Calculated properties

rev-vdW-DF2//r²SCAN+rVV10 run on amorphous SiO2 with 1.4 free OH per nm², ligand transfer O* + BBr3 → O-BBr2* + Br*, which hands Br to a top Si atom (originally bonded to 4 O), 1.45 nm² cell (remark: not checked against measurements; one patch of a glass that a learned potential made; the site is in a strained three-membered ring; the surface is metastable, as it has a lower form) finished: adsorption energy before reaction (negative if bound) = -0.43 eV, reaction energy (from the separated reactants to the product) = -1.65 eV
RPBE//r²SCAN+rVV10 run on Ge(111), with one F on each top Ge atom, etch step (*Ge)3GeF + H2O(g) → (*Ge)2GeF(OH) + *GeH (H2O breaking the Ge-Ge back bond), 1.25 nm² cell (remark: not checked against measurements) finished: adsorption energy before reaction (negative if bound) = 0.02 eV, reaction energy (from the separated reactants to the product) = 1.10 eV
r²SCAN+rVV10 run on NH2/NH-terminated β-Si3N4(0001) (6.0 NH2/nm², 6.0 NH/nm²), etch step (*N)2SiF2 + PF3(g) → (*N)SiF3 + *N(PF2) (PF3 breaking the Si-N back bond; once the site has reacted with 1 HF; the site also has a dative bond to *NH2), supercell cross-section 1.50 nm² (remark: not checked against measurements) finished: adsorption energy before reaction (negative if bound) = -0.45 eV
RPBE//r²SCAN+rVV10 run on otherwise H-passivated Si(110) surface, reaction Si2H6(g) → Si2H5* + H* (dissociative adsorption) at two top atoms that face each other across a trough (bare Si and bare Si), periodic surface cell, 1.25 nm² (remark: not checked against measurements) finished: adsorption energy before reaction (negative if bound) = 0.17 eV, reaction energy (from the separated reactants to the product) = -1.77 eV